{"compound": "TiOsTe", "space_group": "F-43m", "method": "PBEsol", "mean atomic volume [Å^3/atom]": 19.1}
{"compound": "CdHfO3", "space_group": "R-3", "method": "r2SCAN", "static dielectric constant ε0": 15.2}
{"compound": "MoAu2Cu", "space_group": "P4/mmm", "method": "EAM (force field)", "elastic stiffness coefficient c44 [GPa]": 53.53, "Poisson's ratio from the Hill-averaged bulk and shear moduli": 0.392, "aggregate compressional wave velocity VP [km/s]": 3.630, "vt (polycrystal) [km/s]": 1.531, "Debye temperature derived from elastic moduli [K]": 204.6}
{"compound": "NiPtH6", "space_group": "R-3", "method": "SevenNet-l3i5 (machine-learned potential)", "elastic stiffness coefficient c44 [GPa]": 29.75, "Poisson's ratio from the Hill-averaged bulk and shear moduli": 0.371, "aggregate compressional wave velocity VP [km/s]": 3.365, "vt (polycrystal) [km/s]": 1.522, "Debye temperature derived from elastic moduli [K]": 254.9}